crystal	space group	system	theory	remark	bulk modulus [GPa]
CoMn intermetallic	P4/mmm, tetragonal	lattice fixed to that of IrMn	PBEsol	-	44
TiHf₄S₅Se₅	P3m1, trigonal	-	SevenNet-0+D3(BJ) (machine-learned potential)	-	42
Mg2Hg3ZnS6	P3m1	on the lattice of Cd2Hg3ZnS6	PET-OMat-S (machine-learned potential)	-	44
Sc₅PdAl₄ intermetallic	P4/mmm, tetragonal	-	PET-OMat-S (machine-learned potential)	-	81
LaOH	R3̄m, rhombohedral	-	PBEsol	-	93
Zr₆In₂N (zirconium indium nitride)	P4/mmm, tetragonal	-	PET-OMat-S (machine-learned potential)	-	113
AuCs₄I₂Cl	P1̄, triclinic	-	PET-MAD-S 1.6 (machine-learned potential)	-	10
LuInCr₂O₈ (lutetium indium chromium oxide)	P3̄m1, trigonal	-	PBEsol	doubtful: the pseudopotential, basis or grid may have caused an error	39
Ti₂VMoC₄ (titanium vanadium molybdenum carbide)	C2/m, monoclinic	-	r2SCAN	-	300
Cd2MnPN4	Fmm2	-	PBEsol	-	165
MgCu₂SnTe₄ (magnesium copper tin telluride)	I4̄2m, tetragonal	-	WC	-	53
HfIrSb (hafnium iridium antimonide)	P4̄2m, tetragonal	-	PBEsol	-	155
Pt₅Cu₇ intermetallic	Cmmm, orthorhombic	lattice fixed to that of Ni₅Cu₇	EAM (force field)	-	257
HgSnBi₂ intermetallic	Pm3̄m, cubic	-	PBEsol	-	51
Sr₃Hg₂P₄ (strontium mercury phosphide)	C2/m, monoclinic	lattice fixed to that of Sr₃Zn₂P₄	r2SCAN	-	78
Al₃PAs₂	I4̄m2, tetragonal	-	GFN1-xTB (tight binding)	-	68
Sr₂RuS₄ (strontium ruthenium sulfide)	I4/mmm, tetragonal	-	MACE-MPA-0 (machine-learned potential)	-	65
WCr₂PtC (tungsten chromium platinum carbide)	P4/mmm, tetragonal	-	r2SCAN	-	225
Ta₅Cd₂C₃ (tantalum cadmium carbide)	R3̄m, rhombohedral	-	PET-OMAD-S (machine-learned potential)	-	160
In₄GaAs₅ (indium gallium arsenide)	I4̄, tetragonal	lattice fixed to that of In₄GaP₅	r2SCAN	-	95
Pd₂Ti₂GeSi	Pmc2₁, orthorhombic	-	r2SCAN	-	170
Hf₂Nb₂C₃ (hafnium niobium carbide)	C2/m, monoclinic	-	PET-MAD-S 1.6 (machine-learned potential)	-	194
Sn₂Mg₂PAs₃	Pm, monoclinic	-	MACE-MPA-0 (machine-learned potential)	-	50
CsMg₃CdSb₃ (cesium magnesium cadmium antimonide)	Pmm2, orthorhombic	-	MACE-MPA-0 (machine-learned potential)	-	24